Compound  Space group  Method  Strongest infrared line [cm-1]  Strongest infrared line's intensity [km/mol]  Total infrared intensity [km/mol]  Highest polar longitudinal frequency [cm-1]
changoite (Na2Zn(SO4)2·4H2O)  -  r2SCAN meta-GGA  3510  2190  19488  3540
Cr3Sr2O8  No. 2  r2SCAN+U and HSE06  372  1612  12119  767
C12H12N10O10S2Zn  P-1  r2SCAN+rVV10 and r2SCAN  1318  1946  13698  3273
FeCuBaF7  No. 9  r2SCAN+U and HSE06  498  547  2769  605
SrCO3  P21/m  r2SCAN meta-GGA  1416  1400  3412  1557
gillespite I (FeBaSi4O10)  -  r2SCAN+U and HSE06  1057  2644  12177  1285
Ba6Y2Fe4O15  P2/c  r2SCAN+U and HSE06  565  2311  20945  785
C6H8N2NiO4S  No. 63  r2SCAN+rVV10 and HSE06  1064  1003  6644  3501
Sc(HCO2)3  No. 167  r2SCAN+rVV10 and r2SCAN  1554  4949  9536  3062
calciotantite (Ta4CaO11)  -  r2SCAN meta-GGA  276  3808  26715  908
W2Sr3O9  No. 15  r2SCAN meta-GGA  642  2063  14457  897
Mo2Se3S  No. 187  r2SCAN+rVV10 and r2SCAN  290  127  169  455
La5Nb2O12  C2/m  r2SCAN and HSE06  216  3174  20378  712
Li8GeO6  P63cm  r2SCAN meta-GGA  484  1645  6864  820
ZrHfCa2O6  No. 14  r2SCAN meta-GGA  267  1320  11664  723
Ag3SF  R3  r2SCAN meta-GGA  226  535  748  303
Sn2O(C4O4)·H2O  No. 12  r2SCAN+rVV10 and r2SCAN  1501  4862  18690  3188
Fe3Al2Si3O12  Cc  r2SCAN+U and HSE06  876  1185  14743  1041
Al2CaSb2O7  No. 155  r2SCAN meta-GGA  713  2729  7656  992
Al2GaAs3  No. 9  r2SCAN meta-GGA  357  496  1749  386
zircon-type ScAsO4  -  r2SCAN meta-GGA  787  1840  5032  951
In2Sc4O9  No. 165  r2SCAN meta-GGA  412  3089  15153  692
BaHfS3  Pnma  r2SCAN meta-GGA  116  691  4805  384
CaBa2SeO6  No. 225  r2SCAN meta-GGA  445  3151  7445  680
Y2Te3  C2/m  r2SCAN+rVV10 and r2SCAN  133  378  1574  204
Ta2Pr2O7Cl2  No. 12  r2SCAN meta-GGA  217  3326  16182  902
AlAgGe2O6  No. 15  r2SCAN meta-GGA  844  1118  6132  1035
Rb3Mo2Cl9  P63/mmc  r2SCAN+U+rVV10 and HSE06  329  546  1320  348
HfTl2Se3  No. 11  r2SCAN+rVV10 and r2SCAN  103  542  1678  217
CoVS3  P21/m  r2SCAN+rVV10 and HSE06  316  206  846  418
Y6NiSi2S14  P3  r2SCAN and PBEsol+U  290  1910  11644  576
Bi2Sr3BaO  No. 107  r2SCAN+rVV10 and r2SCAN  263  1512  2823  301